We ran HSE06 on a two-dimensional (2D) nanosheet of ordered HfS<sub>1.5</sub>Se<sub>0.5</sub> and found that its m<sub>e</sub>* is 0.39 mₑ.